Compound	Space group	Theory	Total magnetic moment per atom [μ_B/atom]
Sn4SeBr6	No. 8	r2SCAN+rVV10	0.00
BaLi6	No. 123	DFT (r2SCAN)	0.00
AuK3SO4	No. 215	r2SCAN+rVV10	0.00
chalcopyrite-type CuPN2	-	hybrid DFT (HSE06)	0.00
AcYCs2S4	No. 166	DFT (r2SCAN)	0.00
Be4Na7KI16	No. 2	r2SCAN+rVV10	0.00
Th2CuTe6	No. 6	r2SCAN+rVV10	0.00
InZnLi	No. 187	DFT-PBEsol	0.00
CsAs4O6Br	No. 191	r2SCAN+rVV10	0.00
Ba5O4(OH)2	P-3m1	HSE06+D3	0.00
Cu2SbAsS4	P21/m	DFT (r2SCAN)	0.00
Al4Zn2TiHf	No. 123	DFT (r2SCAN)	0.00